{"compound": "interstitial Se in the amorphous film of an a-Ti0.50Si0.50/Si contact (site 1, 1 Ti and 5 Si neighbors, wide sample 5)", "method": "PET-MAD (a learned potential, unrelaxed)", "dopant segregation energy referenced to the bulk [eV]": -0.492}
{"compound": "Si migration along the Si⁰–Si²⁺–O path at the Si(001)/SiO2 interface (model A, entry 7, Si–Si = 2.40 Å, ∠Si–O–Si = 136°)", "method": "r²SCAN (CP2K, on a learned potential's structure)", "energy of formation relative to the atom in the silicon crystal [eV]": 3.14, "migration energy barrier [eV]": 0.763}
{"compound": "Σ5(210) Cu grain boundary with C at both interstitial site 1 and the loose substitutional site (2-fold supercell)", "method": "PET-MAD (a learned potential)", "segregation energy per defect [eV]": -0.77, "boundary energy γ [J/m2]": 0.107, "excess volume per unit grain boundary area [Å]": 0.775}
{"compound": "Σ11(113) GB in copper with a monovacancy at the expanded site in a 4-fold simulation cell", "method": "PET-MAD (a learned potential, grain ang: 20, relaxed ang: 15)", "segregation energy per defect [eV]": 0.127, "boundary energy γ [J/m2]": 0.844, "excess volume per unit grain boundary area [Å]": 0.375}
{"compound": "carbon migration along the Si⁰–Si³⁺–O pathway in model A of the interface between (110) silicon and SiO2 (entry 8, with Si–Si bond length 2.34 Å and Si–O–Si bond angle 134°) under an applied strain of -6.0%", "method": "r²SCAN (VASP, relaxed, force limit: 0.01)", "energy of formation relative to the atom in the silicon crystal [eV]": 0.3, "reaction energy of the hop [eV]": 4.16}
{"compound": "O2 on a one-atom-thick Os overlayer on Ni(111) (strained by +8%, O adatoms at 3/4 ML)", "method": "PET-MAD (a learned potential)", "O2 dissociation activation energy E_a [eV]": 0.00, "O2 dissociative adsorption energy E_ads [eV]": -4.58}
{"compound": "B_Si defect at film site 2 of Si/a-Ti0.33Si0.67 interface sample 3 (coordination environment: 3 Ti, 2 Si)", "method": "r²SCAN (VASP, relaxed)", "dopant segregation energy referenced to the bulk [eV]": -0.757, "electron SBH shift [eV]": 0.0431, "volume expansion caused by the dopant [Å^3]": 0.237}
{"compound": "P diffusion via the O–Si⁴⁺–O path at the SiO2/Si(111) interface (model A, around site 36, ∠Si–O–Si = 159° and 132°)", "method": "r²SCAN (VASP, on a learned potential's structure)", "reaction energy of the hop [eV]": 0.791, "migration energy barrier [eV]": 2.33}
{"compound": "Σ5(310) grain boundary of Mo doped interstitially with C at site 1", "method": "r²SCAN (our DFT code, on a learned potential's structure, coarse mesh)", "segregation energy per defect [eV]": -2.46, "boundary energy γ [J/m2]": -0.653}
{"compound": "O jump for entry 7 (2.40 Å Si–Si bond, 136° Si–O–Si bridge) of the model A Si(001)–SiO2 interface, following Sn (in place of Si⁰), Si²⁺ and CH2 (in place of O) in that order", "method": "PET-MAD (a learned potential)", "reaction energy of the hop [eV]": 1.41, "migration energy barrier [eV]": 3.12}
{"compound": "Tl hopping along O-Si⁴⁺-O at a rough Si(001)/SiO2 interface (around 20: Si-O-Si 142° and 172°)", "method": "PET-MAD (a learned potential)", "energy of formation relative to the atom in the silicon crystal [eV]": -2.19, "migration energy barrier [eV]": 5.34}
{"compound": "B for Si in plane 4 (site 2, with 2 Ge and 2 Si as neighbours) at a contact of amorphous Ti0.50(Si,Ge)0.50 on Si0.5Ge0.5, sample 13", "method": "r²SCAN (VASP, relaxed)", "dopant segregation energy referenced to the bulk [eV]": -0.015, "electron SBH shift [eV]": 0.471, "volume expansion caused by the dopant [Å^3]": -12.9}